DFT results

At the DD-PBE0 level, a-In-Zn-O (In:Zn = 1:5) containing an H_i defect (N = 150 atoms, sample 4, EF − E_CBM = 0, with respect to ½H₂) (remark: a learned potential made the glass; the activation energy is too high, to judge by measurements) shows a lowest formation energy plus long-range migration barrier (charge +1) of 0.26 eV.
At the PBEsol on HSE06 geometries level, a H–La defect pair (Hᵢ–La_Hf) in o-hafnium dioxide (No. 29) (charge +1, spin 1/2, about C1 symmetry, nucleus: La with 8 O at 2.25 to 2.91 Å and 1 H at 2.87 Å, part of the defect, 2.3 Å from the atom with the most spin) (remark: a lower, rearranged state exists; the electron may be partly the host's own; the isotropic part lacks core polarization) shows an isotropic ¹³⁹La hyperfine coupling a of 58.4 MHz and an axial ¹³⁹La hyperfine coupling b (A∥ = a + 2b) of 56.0 MHz.
At the r2SCAN with HSE06 band edges level, Cr in an interstitial position in silicon carbodiimide nitride (Si₂CN₄) (No. 41) (remark: a lower state may be missing; less sure for a partly filled d or f shell; a charge may not be stable; an unsure finite-size correction; the carriers may be the host's own; the host's gap may be too narrow) shows a transition level above valence band (+3/+2) of 0.04 eV, a transition level below conduction band (+3/+2) of 5.73 eV, a transition level above valence band (-2/-3) of 5.50 eV, a transition level below conduction band (-2/-3) of 0.28 eV, a transition level above valence band (-3/-4) of 5.67 eV and a transition level below conduction band (-3/-4) of 0.10 eV.
According to harmonic transition-state theory on optB88-vdW//rev-vdW-DF2, the Si₂Cl₆* → 2 SiCl₃* step on the Si-terminated NiSi₂(111) surface at a precoverage of 5.2 CH₂CHCH₂ per nm² (cell cross-section 1.15 nm^2) (remark: the same calculation in rev-vdW-DF2 missed its lab check on clean surfaces' barriers; the layer has a lower arrangement that the search missed; the barrier may be too high, as the path starts above the reactants' lowest state; the surface itself rearranges; the layer rearranges into a higher form than its reference, and a lower one may exist; the search may have missed a lower arrangement of the layer; the barrier may be too low, as DFT didn't follow the whole path; may be too fast, as any rise to the separated fragments isn't counted) has a log10 of the reaction probability per collision from the gas (300 °C, if the layer doesn't block it) of -57.8.
According to hybrid DFT (HSE06), a C–Si defect pair (Cᵢ–Si_C) in cubic diamond (carbon) (most stable configuration of each charge state) has a relaxation volume (charge +1, Fermi level at the valence band top) of 18.9 Å³, a relaxation volume (charge +1, Fermi level at the conduction band bottom) of 19.8 Å³, a slope of the formation energy with tensile biaxial strain in the (001) plane (charge +1, Fermi level at the valence band top, minimum over orientations) of -1141 meV/%, a slope of the formation energy with tensile biaxial strain in the (001) plane (charge +1, Fermi level at the valence band top, maximum over orientations) of -652 meV/%, a slope of the formation energy with tensile strain under uniaxial stress along [110] (charge +1, Fermi level at the valence band top, minimum over orientations) of -600 meV/% and a slope of the formation energy with tensile strain under uniaxial stress along [110] (charge +1, Fermi level at the valence band top, maximum over orientations) of -274 meV/%.
At the PBEsol on HSE06 geometries level, a vacancy–Ag defect pair (Vac_O–Ag_Zn) in zinc monoxide (ZnO) (charge +2, spin 1/2, about Cs symmetry, nucleus: Zn with 4 O at 1.96 to 2.01 Å, 3.28 Å from the atom with the most spin, mean of 2 alike) shows a quadrupole coupling eQVzz/h of ⁶⁷Zn of 5.94 MHz and a net spin on the atom (in its Voronoi cell) of 0.006 electrons.
According to DFT (r2SCAN), O interstitial in 1:3:2 (In:Ga:Zn) amorphous In-Ga-Zn oxide (at a site where it rests at charge 0 as a peroxide ion, with O bonded to Ga at 1.94 Å, Ga at 2.12 Å, and O bonded to Zn at 2.02 Å, Ga at 2.16 Å, Zn at 2.19 Å) (remark: a learned potential made the glass; not checked against measurements, and a related check on crystals missed; a single hole may be bound too weakly; one site in one model; a lower form of another sort isn't counted) has an effective correlation energy U of -0.02 eV.
According to rev-vdW-DF2, the surface reaction SiH₃N(CH₃)₂* → SiH₂N(CH₃)₂* + H* over PtSi(011), Si-terminated, axes b < a < c, with a preadsorbed Pt density of 17.7 per nm² (cell cross-section 1.58 nm^2) (remark: this method missed its lab check on clean surfaces' barriers; the saddle has no imaginary mode on a rigid slab) has an energy of the transition state relative to the gas-phase reactant of -1.27 eV.
At the r2SCAN molecular dynamics level, one impact of a neutral 50 eV Ar atom on clean amorphous Al₂O₃ surface (normal incidence, impact line 0.83 Å from an O atom 1.5 Å below the top and 1.21 Å from an Al atom 1.9 Å below the top, slab at 0 K) (remark: one trajectory, not a mean; a learned potential made the glass) shows a kinetic energy of the atoms that stay (at the run's end, after 307 fs) of 12.49 eV, a gain in potential energy (at the run's end, after 307 fs) of 18.44 eV and an energy carried off by the damping that stands for the surrounding solid (at the run's end, after 307 fs) of 19.47 eV.
According to DFT (r2SCAN), N at the Si site with added H near the SiO₂/Si(001) interface, interface structure 3 (7.3 Å deep in Si, measured from interface 1) (remark: one site in one model; the passivant doesn't stay bonded at the defect; this method missed its lab check) has a Si-H bond length (charge state 0) of 1.474 Å, a harmonic Si-H stretch wavenumber (charge state 0) of 2242 cm-1, an anharmonic Si-H stretch wavenumber (charge state 0) of 2141 cm-1, a harmonic Si-D stretch wavenumber (charge state 0) of 1613 cm-1 and an anharmonic Si-D stretch wavenumber (charge state 0) of 1562 cm-1.
At the r2SCAN+rVV10 level, the reaction PH2* → PH* + H* (decomposition of an adsorbed fragment; the group's H moves to a surface Si atom that is three or more bonds from its site, and its P atom bonds to a surface Si atom that is bonded to its site) at two neighbouring rebonded atoms at a step's foot (Si-PH2 and Si-H) on otherwise bare Si(001)-2×1 surface with rebonded SB-type steps (periodic surface cell, 4.73 nm²) (remark: a bare dimer is flat rather than buckled in some state; the steps were kept buckled, though a level form with spins is lower in some methods) shows a zero-point correction to the activation barrier of -0.12 eV and a zero-point correction to the reaction energy of 0.01 eV.
According to optB88-vdW//rev-vdW-DF2, Al(dmap)(CH3)2 adsorbed on Al-terminated θ-CuAl2(001) precovered with 3.3 dmap per nm² (1.83 nm² cell, dmap: 1-dimethylamino-2-propoxide) (remark: the same calculation in rev-vdW-DF2 missed its lab check on clean surfaces; it binds differently on the clean surface) has a change in adsorption energy from the clean surface (positive if weaker) of 0.92 eV.
According to PBEsol on r2SCAN geometries, interstitial Ga in NbC (Fm-3m) (remark: not checked against measurements; the ideal crystal is unstable in this method; it pushes an atom of C off its site) has a solution energy (against bulk Ga) of 7.20 eV.
According to rev-vdW-DF2, the band of the Si-O stretch of O bonded to Hf and Si (mixed with the Hf-O stretch of O bonded to Hf and Si; one mode per cell) at the reacting site after the step O-HfI3* + H → O-HfI2* + HI (earlier: HfI4 binds at O-H and loses I as HI) on Q³ α-cristobalite SiO₂(101) surface (4.9 SiOH nm⁻²) (supercell cross-section 1.6 nm²) (remark: such values missed their lab check in r2SCAN+rVV10; the product may have lower forms) has a harmonic wavenumber of 992 cm-1.
According to DFT (r2SCAN), a Ti–La defect pair (Ti_Hf–La_Hf) in hafnon (hafnium(IV) silicate) (most stable configuration of each charge state) (remark: not checked against measurements) has a relaxation volume (charge 0) of 12.0 Å³.
According to LAK on r2SCAN geometries, an In atom (bonded to 5 O; 2.92 Å from the defect) at an O vacancy holding two H (charge 0; as two H on metals; the missing O was bonded to 3 In; nearest metals In at 1.8 Å, In at 2.2 Å, In at 2.3 Å, In at 3.1 Å and In at 3.3 Å) in amorphous indium-zinc oxide (5:1 In:Zn) (remark: such values missed their lab check, which had only other elements; a learned potential made the glass; includes a lasting rearrangement of the glass) has a quadrupole coupling C_Q of ¹¹⁵In of -250 MHz.
According to r2SCAN+rVV10//rev-vdW-DF2, CH₃C(CH₃)N* → CH₃C(CH₂)N* + H*, Al/Cu-terminated η2-CuAl(001), axes b < c < a (remark: the same calculation in rev-vdW-DF2 missed its lab check) has an activation barrier from the adsorbed reactant of 1.23 eV.
According to RPBE//rev-vdW-DF2, Al(CH₃)₃ on I-precovered Mo(110) (5.3 I/nm²) (cell cross-section 1.12 nm^2) (remark: the same calculation in rev-vdW-DF2 missed its lab check on clean surfaces) has an adsorption energy (negative if bound) of 0.17 eV.
According to r2SCAN+rVV10, a wurtzite-type Zn₀.₆₇Mg₀.₃₃O(0001) capacitor with N-terminated VN(111) electrodes at zero bias (thickness = 8 cation planes, lower-concentration cation in ordered zigzag chains, misfit strain applied to the rock-salt VN electrodes, abrupt interfaces and a single domain assumed) (remark: not checked against measurements; an electrode reconstructed) has an out-of-plane polarization in the film's middle as a share of the bulk's of 101 %.
At the HSE06 at r2SCAN's lattice level, a Ta–Si defect pair (Ta_Zr–Si_Zr) in m-zirconium oxide (charge +1, C1 symmetry, local vibrational mode: the 2nd highest of 2, mainly a stretch of O-Si) (remark: its lab check passed, but had no case like this) shows a harmonic wavenumber of 875 cm-1.
At the harmonic transition-state theory on rev-vdW-DF2 level, the reaction Rh(MeCp)(chd)* → Rh(chd)* + (MeCp)* on Rh(111) precovered with 7.6 CO per nm² (1.57 nm² cell, chd: 1,3-cyclohexadiene) (remark: this method missed its lab check on clean surfaces' barriers; any barrier to entering the layer is left out; the saddle is mainly another motion than the bond's breaking; may be too fast, as any rise to the separated fragments isn't counted) shows a log10 of the reaction probability per collision from the gas (300 °C, if the layer doesn't block it) of 0.0.
At the LDA on r2SCAN+rVV10 geometries level, (0001)-oriented wurtzite-type Al₀.₆₇Sc₀.₃₃N between Ru(0001) electrodes at zero bias (8 cation planes thick, ordered alloy with zigzag chains of the rarer cation, hcp Ru strained to fit the film, abrupt single-domain model, with 1 N added for each outermost cation at its top interface, at the top electrode) (remark: the same calculation in r2SCAN+rVV10 missed its lab check; includes any change in the interface's bonding) shows a change in the electron barrier on polarization switching (pointing away from the electrode minus toward it) of 0.41 eV.
At the hybrid DFT (HSE06) level, K on Ga's site in beta-Ga2O3 (C2/m) (on the Ga site with 6 O neighbours at a mean 2.00 Å, net spin 1 μB at charge -1 and 0 μB at charge -2) (remark: one charge is never the lowest (negative U)) shows a transition level above valence band (-1/-2) of 1.60 eV and a transition level below conduction band (-1/-2) of 2.61 eV.
According to HSE06 on r2SCAN+rVV10 geometries, Li-B co-doped wurtzite ZnO with 8.33% Li and 8.33% B on the cation sites (zero stress, one Zn₄₀Li₄B₄O₄₈ SQS supercell, best unconstrained minimum-energy path found for switching 48 f.u.) has a calculated band gap (at the transition state) of 2.65 eV.
At the LAK on r2SCAN geometries level, an H atom (neighbours Ga at 1.68 Å (which has 4 O), Ga at 1.93 Å (3 O); nearest O at 2.58 and 2.60 Å) at an O vacancy holding one H (charge 0; as H on metal; the missing O was bonded to 3 Ga; nearest metals Ga at 1.7 Å, Ga at 1.9 Å, Ga at 2.2 Å, Ga at 3.0 Å and Zn at 3.4 Å) in amorphous InGaZnO₄ generated with a cooling rate of 3 K/ps (remark: not checked against measurements; a learned potential made the glass; this form is never the stable one in HSE06) shows an isotropic ¹H hyperfine coupling of 143 MHz, a principal ¹H hyperfine value (smallest in size) of 133 MHz, a principal ¹H hyperfine value (middle in size) of 134 MHz and a principal ¹H hyperfine value (largest in size) of 161 MHz.
At the DFT (r2SCAN) level, an O atom (bonded to 1 In and 2 Ga; 2.49 Å from the defect) at an O vacancy holding two H (charge 0; as two H on metals; the missing O was bonded to 1 In, 1 Ga and 1 Zn; nearest metals Ga at 1.8 Å, Zn at 1.9 Å, In at 2.2 Å, Ga at 3.2 Å and Ga at 3.5 Å) in a-In–Ga–Zn–O with cation ratio In:Ga:Zn = 3:2:1 (remark: such values missed their lab check; a learned potential made the glass) shows a quadrupole coupling C_Q of ¹⁷O of 5.88 MHz and a field-gradient asymmetry η of 0.58.
At the r2SCAN+rVV10//rev-vdW-DF2 level, the reaction of adsorbed HfF with adsorbed H to give adsorbed Hf and adsorbed HF on the Hf/N-terminated (100) surface of HfN (remark: the same calculation in rev-vdW-DF2 missed its lab check; freeing the products takes more than this barrier; a lower minimum lies just before the saddle; only an estimate, as no saddle converged; a reactant or product has no intact minimum) shows an activation barrier from the separately adsorbed reactants of 2.98 eV.
At the r2SCAN+rVV10 level, one triplet O2 molecule in Si₄₀O₇₀ model of amorphous SiOₓ with x = 1.75 (at one cell's bottleneck, in a ring of 7 Si and 6 O atoms, centred 2.34 Å from the nearest atom of the undisturbed glass, closest contact O to O 2.63 Å, at the transition state) (remark: the glass is a bond-switching model; the search can miss sites where the gas takes an electron or reacts) shows a Bader charge of the molecule of -0.03 e, a share of the free molecule's spin that stays on it of 0.98, a bond length in the molecule of 1.225 Å, a largest displacement of an atom of the glass of 0.23 Å and a strain energy of the glass of 0.12 eV.
According to DD-PBE0 on HSE06 geometries, Cd on the Al site in aluminium nitride (AlN) (charge +1, spin 1, about C1 symmetry, nucleus: Al with 4 N at 1.87 to 1.89 Å, 1.89 Å from the atom with the most spin, the lower in isotropic coupling's size of 2 such) has a quadrupole coupling eQVzz/h of ²⁷Al of -3.63 MHz and a net spin on the atom (in its Voronoi cell) of -0.003 electrons.
According to HSE06-D3(BJ)//r2SCAN+rVV10, the etch step (*Ge)(*GeH)(*Si)SiH → the surface without it + SiH2(g) (SiH2 leaving, with its neighbour's H) on hydrogen-passivated Si₀.₅Ge₀.₅(100)-2×1 surface with a single H bonded to every dimer atom (at the Si that starts bonded to H at 1.49, Si at 2.36, Ge at 2.40 and Ge at 2.45 Å, whose 2.40 Å bond breaks, whose 2.36 Å bond breaks, whose 2.45 Å bond breaks, 1.22 nm² cell) (remark: r2SCAN+rVV10 missed its lab check on barriers; for the first to leave a perfect terrace; one random arrangement of the alloy; the products lie above the transition state; the saddle covers only part of the step) has an activation barrier of 1.35 eV.
At the rev-vdW-DF2//r2SCAN+rVV10 level, GeH4 adsorbed on bare β-Si3N4(0001) (coverage 0.67 per nm², intact) (remark: not checked against measurements; the surface is metastable, as it has a lower form; at best metastable, as a reacted form is lower in r2SCAN+rVV10) shows an adsorption energy (negative if bound) of -0.92 eV.
At the DFT (r2SCAN) level, an ordered substitutional alloy with Ca occupying 1/16 of the Cu sites in copper (Cu) (No. 225) (Cu₁₅Ca (neutral, Im-3m), loaded in tension along [110] with the transverse and shear stresses relaxed) (remark: not checked against measurements; earlier instabilities weren't tested) shows an ideal tensile strength (first peak of the true stress) of 3.12 GPa, an engineering tensile strain at the peak stress of 6.1 % and a change in the ideal tensile strength from the pure host's of -42.7 %.